Calculated properties

La2Ir4AlSi3 (space group P-4m2)
functional: r²SCAN
density of states at the Fermi energy including spin-orbit interaction: 0.57 per eV per atom
spin-orbit-corrected cohesive energy E_coh: 6.16 eV atom⁻¹

monoclinic TaScMg2N4 (space group #10)
functional: r²SCAN
band gap pressure coefficient: -7.3 meV/GPa
calculated ∂Eg/∂(ln V): 1.46 eV
calculated dE_g^dir/d ln V: 1.46 eV
bulk modulus −V(∂P/∂V): 201 GPa